Task: estimate the r2SCAN result for a La substitutional on Zn in ordered Mg0.5Zn0.5O [Pmc21] (ordered alloy).
Answer: Q_Bader(La), q = +1 2.04 e

Task: estimate the PBEsol + harmonic transition-state theory on rescaled r2SCAN geometries and vibrations result for H_i diffusion in Ta4N3 [I4/mmm] (along [001], the slowest diffusion direction, tunneling neglected) (remark: not checked against measurements).
Answer: log₁₀[D(100 °C)/(m² s⁻¹)] -54.2, log₁₀[D(400 °C)/(m² s⁻¹)] -32.5, log₁₀[D(800 °C)/(m² s⁻¹)] -22.5, diffusion activation energy Q (from the slope of the Arrhenius plot at 400 °C) 3.60 eV and log₁₀[D₀/(m² s⁻¹)] at 400 °C -5.5

Task: estimate the DD-r2SCAN result for C on La's site in hexagonal La2O3 [P-3m1] (net spin 2 μB at charge +3 and 1 μB at charge +2) (remark: the same atoms are lower as another defect).
Answer: configuration coordinate displacement ΔQ for the +3/+2 transition 3.67 amu^½ Å and largest atomic displacement between the +3 and +2 charge states 0.26 Å

Q: What does RPBE on r2SCAN geometries give for vacancy-mediated migration of Mn in Ti3SiC2 [P63/mmc] (occupying the Si lattice site, associated with a missing Si atom)?
A: The μ(Mn) in the lowest-energy state is 3.03 Bohr magnetons.

Task: estimate the RPBE//r2SCAN+rVV10 result for the etch step (*N)2SiF2 + HF(g) + HF(g) → (*N)SiF3 + *NH + HF(g) (HF breaking the Si-N back bond, with a second HF as the proton's relay; once the site has reacted with 1 HF; the site also has a dative bond to *NH2) on β-Si3N4(0001) with 6.0 F and 6.0 NH per nm² (1.50 nm² cell) (remark: not checked against measurements).
Answer: coadsorption energy E_coads of both reactant molecules (negative = bound) -0.48 eV

Q: What does RPBE give for interstitial Ti next to a vacancy of Ni in Ni2Al3 [P-3m1] (in a hole beside the vacant site) (remark: not checked against measurements)?
A: The formation-energy difference from Ti_Ni is -0.83 eV, the ΔEf relative to the most stable Ti site (Ni-rich limit set by E_f = 0 for a native defect) is 1.32 eV, the ΔEf relative to the most stable Ti site (Al-rich limit set by E_f = 0 for a native defect) is 0.43 eV and the defect formation energy relative to the lowest-energy Ti site, with chemical potentials halfway between their extremes is 0.87 eV.

Q: What does HSE06 give for a vanadium substitutional on Hf in monoclinic HfO2 [P21/c] (charge -2, spin 3/2, about C1 symmetry, nucleus: O with 3 Hf at 2.07 to 2.12 Å, 2.67 Å from the atom with the most spin)?
A: The ¹⁷O Fermi contact term is -7.20 MHz, the anisotropic part b of the ¹⁷O hyperfine interaction (A∥ = a_iso + 2b) is -1.09 MHz, the ¹⁷O nuclear quadrupole coupling e²Qq/h is 2.05 MHz, the electric field gradient asymmetry parameter is 0.36, the Voronoi atomic spin population ρ is 0.029 electrons and the site-projected net spin of s character (PAW sphere) is 0.002 electrons.

Task: estimate the LC-ωPBE-D3(BJ)/SMD//B3LYP-D4 result for HF2⁻-induced Si–Si cleavage of Si(OH)3-Si(SiH3)3 in water (cluster model for Si) (3 additional explicit water molecules, 1 M etchant, associative mechanism) (remark: this method missed its lab check).
Answer: Gibbs energy change ΔG for forming the prereaction complex from the separated reactants at 25 °C 14.2 kJ/mol, free energy of the Si–F bond-forming transition state TS1 relative to the isolated reactants at 25 °C 50.2 kJ/mol, free-energy difference at 25 °C (first intermediate, an adduct, minus separated reactants) 29.6 kJ/mol, Gibbs free energy ΔG at 25 °C of the second transition state, in which the Si–Si bond breaks, referenced to infinitely separated reactants 59.0 kJ/mol, ΔG of the second intermediate vs. separated reactants (bond broken, new group bound to the center, 25 °C) 27.0 kJ/mol and ΔG(TS3, 3 H transfers) vs. separated reactants at 25 °C 33.2 kJ/mol

Q: What does r2SCAN give for the Sc-Sc pair (Sc_Zr–Sc_Zr) in monoclinic ZrO2 [P21/c] (q = 0) (remark: such values missed their lab check)?
A: The O 1s XPS binding energy shift from the pristine host (initial-state approximation, one atom 0.6 Å away from the defect center) is 2.07 eV, the O 1s XPS binding energy shift from the pristine host (initial-state approximation, one atom 1.8 Å away from the defect center) is 2.54 eV, the O 1s XPS binding energy shift from the pristine host (initial-state approximation, one atom 2.4 Å away from the defect center) is -0.17 eV, the O 1s XPS binding energy shift from the pristine host (initial-state approximation, one atom 2.5 Å away from the defect center) is -0.21 eV, the O 1s XPS binding energy shift from the pristine host (initial-state approximation, one atom 2.8 Å away from the defect center) is 0.10 eV and the O 1s XPS binding energy shift from the pristine host (initial-state approximation, one atom 2.9 Å away from the defect center) is -0.01 eV.

Task: estimate the TASK on r2SCAN geometries result for Te-doped GaSb (F-43m, 6.25% of Sb sites substituted, 1.1×10²¹ cm⁻³) (regular array of uncharged dopant atoms, r2SCAN+rVV10-optimized cell of the undoped host, spin-orbit effects omitted) (remark: not checked against measurements).
Answer: theoretical energy gap of the pure host crystal 0.889 eV

Task: estimate the optB88-vdW result for ZrS2 [P-3m1] (1T, (0001)[-1100] shear, other stresses relaxed) (remark: the indices depend on the axes' setting, which may be turned 180° about c from the usual one).
Answer: shear stress (true) at 17.5% applied shear strain 0.76 GPa

Q: What does HSE06 on r2SCAN geometries give for a Zn atom (bonded to 4 O; 3.00 Å from the defect) at interstitial H (charge -1; as H on metal; nearest metals Zn at 1.6 Å, Zn at 2.2 Å, Zn at 2.7 Å, In at 2.8 Å and Zn at 3.0 Å) in In-Zn-O in the amorphous phase (In:Zn at. ratio 2:1) (remark: such values missed their lab check; a learned potential made the glass; usually not the lowest form at this charge; includes a lasting rearrangement of the glass)?
A: The ⁶⁷Zn quadrupolar coupling constant C_Q is 23.0 MHz.

Q: What does scalar-relativistic r2SCAN give for a single gas-phase pair of neutral Re and Ir atoms (best candidate found for the electronic ground state)?
A: The highest occupied orbital eigenvalue εH at 1.6 Å is -3.73 eV, the highest occupied orbital eigenvalue εH at 1.8 Å is -3.93 eV and the highest occupied orbital eigenvalue εH at 2 Å is -4.25 eV.

Q: What does HSE06 on r2SCAN geometries give for an O atom (bonded to 3 Ga; 2.61 Å from the defect) at an O vacancy (charge 0; the missing O was bonded to 2 Ga and 1 Zn; nearest metals Ga at 1.2 Å, Ga at 1.5 Å, Zn at 2.7 Å, Ga at 3.5 Å and Zn at 3.6 Å) in Ga-Zn-O in the amorphous phase (Ga:Zn at. ratio 2:1) (remark: such values missed their lab check; a learned potential made the glass; includes a lasting rearrangement of the glass)?
A: The ¹⁷O QCC (C_Q) is 5.67 MHz.

Q: What does optB88-vdW//rev-vdW-DF2 give for the reaction TiI4* → TiI3* + I* on Al-terminated γ-TiAl(110) precovered with 8.8 H per nm² (surface cell area 1.37 nm²) (remark: the same calculation in rev-vdW-DF2 missed its lab check on clean surfaces' barriers; DFT didn't follow the whole path)?
A: The forward barrier Ea,fwd, referenced to the adsorbed reactant is 0.16 eV and the energy of the activated complex relative to the reactant in the gas phase is -2.63 eV.

Q: What does r2SCAN give for a Ga atom (bonded to 4 O; to 5 O without the defect; 2.74 Å from the defect) at interstitial H (charge -1; as H on metal; nearest metals Ga at 1.5 Å, Ga at 2.2 Å, Ga at 2.7 Å, Ga at 2.8 Å and Ga at 2.9 Å) in Ga2O3 (amorphous) (remark: not checked against measurements; a learned potential made the glass; usually not the lowest form at this charge; without the cell's charged background, about 0.2 eV higher per unit of positive charge; with the core hole its sign may differ)?
A: The initial-state gallium 1s core-electron binding energy minus its mean value in the film without defects is 0.43 eV and the initial-state Ga 1s core-level binding energy shift relative to the same atom in the defect-free structure is 0.00 eV.